{"formula": "the aqueous cleavage of the Si-O bond of Si(OH)3-OB(OH)2 (a cluster model of borosilicate glass) by HF with H3PO4", "case": "3 further explicit waters, etchant at 1 mol/L, its parts already together, associative path", "xc": "ωB97M-V/C-PCM//B3LYP-D4", "remark": "this method missed its lab check; in ωB97M-V/SMD it lies below a neighboring minimum, so is no barrier from that side", "ΔG‡ for H transfer via TS3 measured from the separated reactants at 25 °C [kJ mol⁻¹]": 10.9, "Gibbs free energy of the fourth transition state (Si-O bond cleavage) relative to the separated reactants at 25 °C [kJ mol⁻¹]": 20.2}
{"formula": "amorphous mixed oxide of indium, gallium and zinc in the atomic proportions 5:1:6", "case": "10 non-hydroxyl O atoms (those within 4 Å of the defect) at interstitial H (charge -1; as a hydroxyl; nearest metals Ga at 2.4 Å, In at 2.5 Å, Ga at 2.5 Å, Zn at 2.6 Å and Zn at 2.6 Å)", "xc": "r²SCAN", "remark": "not checked against measurements; a learned potential made the glass; it may ionize in a larger cell; metals trap two of the electrons, and in HSE06 such forms are almost never as stable as charge +1; includes a lasting rearrangement of the glass; without the cell's charged background, about 0.2 eV higher per unit of positive charge", "mean O 1s binding energy shift in the initial-state approximation, relative to the same atoms without the defect [eV]": -0.06}
{"formula": "interstitially incorporated Sn in amorphous LaAlO3", "case": "q = +2 e, averaged over the simulation cells", "xc": "HSE06 on r2SCAN geometries", "remark": "not checked against measurements; a learned potential made the glass; a lower path may be missing", "energy barrier to migrate 10 Å from the most stable site [eV]": 3.04}
{"formula": "zinc-blende ZnS", "case": "Pt at the Zn position (Pt_Zn)", "xc": "HSE", "highest stable defect charge state [e]": 1, "lower end of the stable charge-state range [e]": -2}
{"formula": "a free-standing (112) film of 8 cation layers cut from tetragonal (P42/nmc) Hf0.5Zr0.5O2", "case": "indexed on a 3.6 × 3.6 × 5.2 Å cell, Hf and Zr in alternate planes, with 1 × (O replaced by 2 F) on each face per 37 Å² cell", "xc": "one-shot HSE06 on r2SCAN+rVV10 orbitals and geometries", "remark": "not checked against measurements; it may have no barrier to the lower form; only metastable; the k-mesh can miss a band edge", "electron affinity χ referenced to the bulk CBM on the side with the higher vacuum level [eV]": 3.77, "electron affinity from the bulk CBM at the surface with the lower vacuum level [eV]": 3.55}
{"formula": "monoclinic ZrO2", "sg": "P21/c", "case": "Sc on Zr's site next to Ta on Zr's site, charge -1, spin 1/2, about C1 symmetry, nucleus: Zr with 7 O at 2.06 to 2.26 Å, 3.47 Å from the atom with the most spin", "xc": "HSE", "remark": "hardly checked against measurements for such a metal; the isotropic part lacks core polarization", "⁹¹Zr anisotropic hyperfine coupling constant b (A∥ = a + 2b) [MHz]": -0.51}
{"formula": "GaN (gallium nitride)", "case": "P at the N position paired with Fe at the Ga position (P_N–Fe_Ga), charge 0, C3v symmetry, local vibrational mode: the highest of 2, 2-fold degenerate, in a phonon gap", "xc": "r²SCAN", "fraction of the mode's kinetic energy localized on the defect's P atom": 0.74, "kinetic energy fraction of the mode localised on the largest contributor of the 3 Ga neighbours at 2.21 Å from the defect P": 0.08, "fraction of the mode's kinetic energy on a Ga atom 2.21 Å from the defect's P atom (2nd largest fraction among 3 such atoms)": 0.08, "mode KE fraction on one Ga at 2.21 Å from defect P (3rd highest of 3 values)": 0.08}
{"formula": "gas-phase reaction Fe(Me-amd)2 + H2O → Fe(OH)(Me-amd) + HMe-amd", "case": "Me-amd: N,N'-dimethylacetamidinato", "xc": "PBE0-D3(BJ)", "remark": "not checked against measurements; a ground state's spin is unsure", "reaction entropy at 298 K and 1 bar [J/(mol K)]": 46}
{"formula": "bare β-Mo2N(001)", "case": "ordered monolayer of the carboxylic acid C5H10O2 (R-COOH → RCOO* + ½ H2, R = butyl), 3.69 molecules per nm², 2 per cell", "xc": "r2SCAN+rVV10 on rev-vdW-DF2 geometries", "remark": "not checked against measurements; r2SCAN+rVV10's magnetism here may be an artefact", "surface work function prior to functionalisation [eV]": 3.80}
{"formula": "gas-phase oxidative addition MoHCp(CO)2 + HI → MoH2CpI(CO)2", "xc": "ωB97X-D3(BJ)", "Hirshfeld atomic charge q(Mo) in the product [e]": 0.32}
{"formula": "Hf0.5Zr0.5O2/SiO2 (IL)/Si(001)", "case": "O atom (bonded to 3 Zr at 2.04 to 2.48 Å and 1 Hf at 2.07 Å; 0.2 Å from the defect's centre; 2.7 Å into the amorphous Hf0.5Zr0.5O2 from the SiO2/Hf0.5Zr0.5O2 interface nearest the channel's lower face) at an O vacancy (charge +2; 2.8 Å into the amorphous Hf0.5Zr0.5O2 from the SiO2/Hf0.5Zr0.5O2 interface nearest the channel's lower face) in a stack", "xc": "r2SCAN ΔSCF on HSE06 geometries", "remark": "atoms' shifts narrowly missed their lab check; one small model of the interface; atoms move off their sites; the defect has rebonded away from its first site; a final state kept from drawing electrons into an empty level; includes this model's interface dipole", "O 1s binding energy shift with respect to the average peak position within the amorphous SiO2 on top of the channel without the defect [eV]": -0.70}
{"formula": "bixbyite In2O3", "case": "Li at the In position (Li_In), charge 0, C2 symmetry, atom: the defect's O, with 1 O, 1 Li and 2 In as neighbours", "xc": "r²SCAN", "largest eigenvalue of the on-site force-constant matrix (all other atoms held fixed) [eV/Å²]": 20.5, "on-site force constant along the intermediate principal axis (all other atoms fixed) [eV/Å²]": 6.21, "lowest eigenvalue of the single-atom Hessian (all other atoms frozen) [eV/Å²]": 5.37}